[HLE17] InGa4N5 (space group Cm), neutral Ga vacancy (site 1 of 4), 30-atom cell: net μ_spin per cell = 3.005 μ_B, largest on-site spin moment = 0.628 μ_B
[DFT (PBEsol)] Hf2N2O (space group C2/m): volume per atom = 11.6 Å^3/atom
[DFT (PBEsol)] tetragonal intermetallic Hf4Rh3Zn (space group I4/mmm): bulk modulus = 154 GPa
[DFT (PBEsol)] Mg2CdS2Se (space group Cmc21): conduction-band effective mass = 0.21 m0
[DFT (PBEsol)] monoclinic RhAgP2O8 (space group C2/m): density of states within about 0.4 eV of the Fermi energy = 0.510 states/eV per atom, largest on-site spin moment = 0.003 μ_B
[r2SCAN meta-GGA] tetragonal LaPt2SnP (lanthanum platinum tin phosphide) (space group P4/nmm), (110) surface plane, 6.7 Å thick layer (remark: doubtful): density of states within about 0.2 eV of the Fermi energy = 0.453 states/eV per atom
[DFT (PBEsol)] BaRhO6I (space group P312): C13 = 56.99 GPa, C33 = 118.7 GPa, C44 = 36.03 GPa, Voigt-Reuss-Hill Poisson ratio ν_VRH = 0.326, speed of sound (longitudinal, polycrystalline) = 5.175 km/s, shear sound speed (polycrystalline) = 2.628 km/s
[HSE06 hybrid DFT] L12 PtNi3 (space group Pm-3m), (311) surface, 4.3 Å film (remark: doubtful: it includes the strain energy of another functional's geometry): surface energy = 1.67 J/m2
[PET-MAD-S 1.6 (machine-learned potential)] rhombohedral intermetallic Ba2Mg17 (space group R-3m), substitutional Sr on the Ba site (Sr_{Ba}), substituted fraction x = 1/4: substitutional energy = 0.17 eV
[HSE06 hybrid DFT] tetragonal Hf2VGe2 (hafnium vanadium germanide) (space group P4/mbm): highest Gamma-point phonon wavenumber of the calculated cell = 294.9 cm^-1
[TM] trigonal intermetallic YIrZn (space group P31m), neutral Y self-interstitial (Y_{i}), 27-atom supercell (remark: doubtful: a label or description may not fit the structure that was computed): density of states within about 0.4 eV of the Fermi energy = 0.543 states/eV per atom
[r2SCAN meta-GGA] Al2S3 (space group C2/m), neutral Al vacancy (6-fold site), 60-atom cell: net μ_spin per cell = 2.996 μ_B, largest on-site spin moment = 0.331 μ_B
[HISS] monoclinic Pd3Pt2NiGe3 (palladium platinum nickel germanide) (space group Pm), substitutional Ir on the Pt site (Ir_{Pt}) (4-fold site), substituted fraction x = 1/8: density of states within about 0.4 eV of the Fermi energy = 0.198 states/eV per atom
[r2SCAN meta-GGA] tetragonal Ta2NbSi2 (tantalum niobium silicide) (space group P4/mbm), (100) surface plane, 13.4 Å thick layer: surface energy = 2.57 J/m2
[DFT (PBEsol)] hexagonal intermetallic Mg6Y2Zr (space group P6/mmm): volume per atom = 24.0 Å^3/atom
[rev-vdW-DF2] tetragonal intermetallic Ca2Pt4ZnSn3 (space group P-4m2), neutral Pt self-interstitial (Pt_{i}), 30-atom supercell: density of states within about 0.4 eV of the Fermi energy = 0.481 states/eV per atom
[DFT (PBEsol)] BaTlSb (space group P63mc), (10-10) surface, 12.6 Å film: conduction band minimum below the vacuum level = 2.91 eV
[DFT (PBEsol)] hexagonal Sc4AlN3 (scandium aluminum nitride) (space group P63/mmc), substitutional Ga on the Al site (Ga_{Al}), 16.7% Ga-doped: density of states within about 0.4 eV of the Fermi energy = 0.279 states/eV per atom
[r2SCAN meta-GGA] cubic PdSnS (palladium tin sulfide) (space group P213), neutral S-on-Pd antisite defect (S_{Pd}), 24-atom supercell: computed widest band gap in the vicinity of the Fermi level = 0.285 eV, computed energy of the lowest unoccupied state relative to the highest occupied state = 0.285 eV
[DFT (PBEsol)] CaY2SnN (space group P4/mmm), neutral Y-on-Ca antisite, 30-atom cell, from the pure elements: formation enthalpy = -0.18 eV
[r2SCAN meta-GGA] orthorhombic intermetallic IrNi2Pd3 (space group Amm2): average distance between Pd and its 12 nearest neighbours = 2.702 Å
[HISS] tetragonal yttrium titanium oxysulfide (space group I4/mmm), (101) surface plane, 7.4 Å thick layer: ionization potential (IP) = 5.88 eV
[HSEsol+SOC] HfSn3S4Se4 (space group Cm), sheet, 1 layer: computed Eg (direct) = 1.246 eV
[DFT (PBEsol)] cubic cupric sulfide (space group F-43m): bulk modulus = 98 GPa
[HSE06 hybrid DFT] Ti3FeRh2 (space group P4/mmm), (101) surface, 11.2 Å film: vacuum work function = 3.40 eV
[r2SCAN meta-GGA] monoclinic Si3Ge2Sn (space group Cm): harmonic average of the effective mass of holes over crystal directions = 0.147 m0
[TASK] monoclinic InAlN2 (indium aluminum nitride) (space group Cm), neutral missing In atom (V_{In}) (site 3 of 3), 32-atom supercell: net μ_spin per cell = 3 μ_B, largest on-site spin moment = 0.626 μ_B
[EV93] monoclinic FeAsTe (space group P21/c), (010) surface plane, 9.1 Å thick layer: ionization potential (IP) = 4.59 eV
[MACE-MPA-0 (machine-learned potential)] TaNb3P8 (space group P1): formation energy per atom = -0.69 eV per atom
[MS0] rhombohedral intermetallic YPdAu4 (space group R3m), substitutional Cd on the Au site (Cd_{Au}) (6-fold site), 6.25% Cd-doped: density of states within about 0.4 eV of the Fermi energy = 0.413 states/eV per atom
[EV93] intermetallic FeNi2, (001) slab, roughly 9 Å in thickness, outermost Fe sites occupied by Pt: vacuum work function = 4.44 eV
[WC] monoclinic SnGePbSi5 (space group Cm): density of states within about 0.4 eV of the Fermi energy = 0.105 states/eV per atom